formula, space group, method, remark, result
Sc2InO, Cmcm, DFT (r2SCAN), -, N_3d(EF) of Sc in states/(eV·Sc atom) 0.60; N_5s(EF) of In in states/(eV·In atom) 0.021; N_5p(EF) of In in states/(eV·In atom) 0.34; N_2p(EF) of O in states/(eV·O atom) 0.025
PSn2, Cmcm, DFT (r2SCAN), -, shortest Sn–P distance 2.72 angstrom
SrFe3(P2O7)2, P21/c, hybrid DFT (HSE06), -, calculated electronic band gap 4.01 eV
Au3Ba4Sn, Pmm2, DFT (r2SCAN), -, unscreened Drude ħω_p 2.61 eV; minimum unscreened ħω_p over polarizations 1.47 eV; lowest-energy plasmon 7.25 eV; localized surface plasmon resonance quality factor −ε1/ε2 at 633 nm 0.24; fraction of incident sunlight absorbed by an opaque specimen 51 %; daylight transmission at 10 nm thickness 46 %
Ag2In2S6Sn, C2/m, DFT (r2SCAN), -, occupied Sn 5s band centre relative to the VBM -8.01 eV; occupation n_5p per Sn atom 2.0; occupation n_3p per S atom 4.7; occupied S 3p band centre relative to the VBM -2.80 eV
MgRb2S4Si, Fddd, r2SCAN+rVV10, -, occupation n_4p per Rb atom 6.0; occupied Rb 4p band centre relative to the VBM -10.47 eV; occupation n_3p per Si atom 2.3; occupation n_3p per S atom 5.0; occupied S 3p band centre relative to the VBM -1.81 eV
Cm4O3Br4, Pmm2, r2SCAN+rVV10, -, volume per atom 22.2 A^3/atom
Sc2Zn3Ga3, Pmmm, DFT (r2SCAN), "metallic, and in good metals electrons carry most of the heat", K/μ 1.44; longitudinal sound velocity 5.24 km/s; shear wave velocity 3.14 km/s; average sound velocity 3.48 km/s; Debye temperature 407 K; amorphous limit of the lattice thermal conductivity 0.99 W/m·K
Nb2AlC MAX phase, P63/mmc, DFT (r2SCAN), -, 400–700 nm absorption cross section per volume of a sphere in water in the small-particle limit 11 μm²/μm³; 700–1350 nm absorption cross section per volume of a sphere in water in the small-particle limit 5.8 μm²/μm³
BaYFe2O5, P4/mmm, r2SCAN + SOC, -, MAE per unit volume -1.93 MJ/m³; MCA energy -0.70 meV per magnetic atom
Y6AgIn2, P42/mnm, DFT (r2SCAN), -, number of electrons per f.u. not assigned to any atom 0.21
GaMgPtTi, F-43m, DFT (r2SCAN), -, average volume of magnesium atoms by Bader partitioning 5.2 Å³; average volume of titanium atoms by Bader partitioning 10.6 Å³; average volume of platinum atoms by Bader partitioning 28.0 Å³; average volume of gallium atoms by Bader partitioning 19.8 Å³
F7Fr2Re, C2/c, DFT (r2SCAN), -, Re magnetic moment 0.98 Bohr magnetons
Br4Cl3STi3, P3, r2SCAN+U+rVV10, -, saturation magnetisation μ_0M_s 0.13 T
CuInSe3Ti, P21/m, DFT (r2SCAN), -, volume per atom 22.5 A^3/atom
C12H14Cl2I4N2Pb, P21/c, r2SCAN+rVV10, -, occupation n_2p per N atom 3.8; occupied N 2p band centre relative to the VBM -9.07 eV; occupation n_1s per H atom 0.6; occupied H 1s band centre relative to the VBM -7.26 eV; occupation n_6s per Pb atom 2.0; occupied Pb 6s band centre relative to the VBM -6.87 eV